Simulation summary

Formula, System, Functional, Remark, net Bader charge on the Cu atom [e], sum of the Bader charges of the ligands [e], Outward displacement of the Cu atom [Å], Minimum bond length of the Cu atom to the surface [Å], Residual coordination number of the Cu atom to the surface
CuCl(110), "top Cu atom (originally bonded to 3 Cl) carrying 1 CO, 1.60 nm² supercell", r²SCAN+rVV10, "the whole slab distorted, so it may not be the real surface", 0.73, -0.09, 0.72, 2.35, 3